First-principles data

formula & system & theory & result \\
\hline
c-Si & complex formed by a nitrogen interstitial defect and an oxygen interstitial defect, Cs geometry, charge q = +1 & RPBE at r²SCAN's lattice & average N–Si bond length (3 bonds of the defect N, 64-site supercell, single k-point) 1.748 Å; average O–Si bond length (2 bonds of the defect O, 64-site supercell, single k-point) 1.787 Å \\
4H-SiC & complex formed by an arsenic atom occupying a silicon lattice site and a nitrogen atom occupying a carbon lattice site, 4H structure, net charge 0, Cs-symmetric geometry & r2SCAN & average N–Si bond length over 3 bonds to the defect N 1.755 Å; net integrated spin magnetization 0 μ_B \\